crystal	symmetry	method	result
Cu₁₄AgGa intermetallic	Amm2, orthorhombic	DFT-r2SCAN	unscreened plasma frequency 6.90 eV; RMS Fermi velocity 8.73 ×10⁵ m/s; ρ0 × λ 9.48 ×10⁻¹⁶ Ω m²; minimum unscreened plasma frequency 6.86 eV; highest plasma frequency ωp in any direction 6.94 eV; ρ0λ along the best axis 9.41 ×10⁻¹⁶ Ω m²
CaGeO₃ perovskite	Pnma, orthorhombic	r2SCAN + SOC	spin splitting of the valence band 0.00 meV; coefficient α of the SOC-induced valence-band spin splitting 0.00 eV Å; conduction-electron spin splitting 0.00 meV; k-linear conduction-band spin-splitting coefficient 0.00 eV Å
Rb2SrAs2O6	C2/m	DFT-r2SCAN	r2SCAN-calculated gap in the absence of spin-orbit effects 4.19 eV
cadmium zinc selenide (CdZn₂Se₃)	Cc, monoclinic	r2SCAN + SOC	valence-band split-off energy 0.36 eV; spin splitting of the valence band 0.00 meV; conduction-electron spin splitting 0.00 meV
CsTlB₂Cl₈	R3̄, rhombohedral	DFT-HSE06	calculated bandgap 5.95 eV
silver gold sulfide (Ag₅Au₃S₄)	P1, triclinic	DFT-r2SCAN	dNN(Au–S) 2.31 angstrom; dNN(Ag–S) 2.43 angstrom
rubidium lead bromide (RbPb₂Br₅)	I4/mcm, tetragonal	r2SCAN+rVV10	m*_DOS (electrons) 0.99 mₑ; effective density of states in the conduction band at 300 K 2.5e+19 cm⁻³; energy offset of the second conduction band from the first 0.28 eV; hole effective mass 2.2 mₑ; m*_DOS,h 6.0 mₑ; effective density of states in the valence band at 300 K 3.7e+20 cm⁻³
magnesium manganese chromium oxide (MgMn₃CrO₈)	Cm, monoclinic	r2SCAN+U	largest local spin moment inside an integration sphere 3.35 μB